Calculated properties

| formula | symmetry | system | theory | remark | result |
|---|---|---|---|---|---|
| Fe2CoNi3 | Cmmm | - | WC | - | D(E) averaged from about 0.2 eV below to about 0.2 eV above EF 0.749 states/eV per atom; spin polarization near the Fermi level -57.04 %; maximum local spin moment 2.792 Bohr magnetons |
| TiSiSb | P4/nmm | (100) surface, 9.0 Å film | PBEsol | doubtful: the k-mesh, or the interpolation on it, may be too coarse | D(E) averaged from about 0.2 eV below to about 0.2 eV above EF 0.730 states/eV per atom |